{"formula": "NaInZrF6", "sg": "#149", "xc": "HISS", "bulk elastic modulus [GPa]": 20}
{"formula": "CdZnTe2", "sg": "#156", "xc": "r²SCAN", "relative energy E_rel (reference: R3m structure) [meV/atom]": 4.32}
{"formula": "Ra2YMoO6", "sg": "Fm-3m", "case": "+0.75% biaxial strain in the (001) plane", "xc": "PET-MAD-S 1.6 (machine-learned potential)", "energy relative to the unstrained structure [meV/atom]": 1.183, "average of the two in-plane principal stresses (tension taken as positive) [GPa]": 1.726}
{"formula": "hexagonal perovskite barium nickel trioxide", "xc": "HSE06", "theoretical band gap [eV]": 3.17}
{"formula": "TiAlCu2", "sg": "#129", "xc": "r²SCAN", "density of states N(E) averaged over approximately EF ± 0.2 eV [states/eV per atom]": 0.552}
{"formula": "MgMn2O3", "sg": "#71", "case": "in the MgCu2O3 lattice", "xc": "TM", "density of states N(E) averaged over approximately EF ± 0.4 eV [states/eV per atom]": 0.276, "spin polarization around the Fermi energy [%]": -0.88, "maximum site-projected spin moment [μB]": 4.232}
{"formula": "Fe4GaAlSn2", "sg": "Pmmm", "xc": "LDA", "total magnetic moment per atom [Bohr magnetons per atom]": 0.02}
{"formula": "Na2MgSiTe4", "sg": "#121", "xc": "r2SCAN+D4", "heat of formation [eV/atom]": -0.74}
{"formula": "Ti4RuPd", "sg": "#123", "xc": "PBEsol", "volume per atom [Å^3/atom]": 15.1}
{"formula": "AgRuGa", "sg": "#47", "xc": "r²SCAN", "density of states N(E) averaged over approximately EF ± 0.2 eV [states/eV per atom]": 0.482, "directionally averaged bare plasma frequency [eV]": 5.673, "directionally averaged resistivity–mean free path product [10⁻¹⁶ Ω m²]": 11.21}
{"formula": "SnSiO4", "sg": "#17", "xc": "MACE-MPA-0 (machine-learned potential)", "remark": "without LO-TO splitting", "highest Γ-point phonon frequency [cm⁻¹]": 1001}
{"formula": "Mg2Cd2TeS3", "sg": "#8", "xc": "r2SCAN0", "mixing energy relative to MgCdS2 and MgCdTe2 in the Cm structure [meV/atom]": 34.90}